{"compound": "polar orthorhombic (Pca21) Hf0.5Zr0.5O2 with Ga on 18.8% of the cation sites and compensating vacancies on 4.69% of the O sites", "system": "stress-free, one quasi-random Hf13Zr13Ga6O61 cell", "method": "DFT-LDA", "remark": "not checked against measurements", "BH [GPa]": 186, "Hill-averaged shear modulus [GPa]": 82}
{"compound": "gas-phase reaction GaI3 + HF → GaFI2 + HI", "method": "CCSD(T)//PBE0-D3(BJ)", "ΔrH(298 K) [kJ mol⁻¹]": 50.1}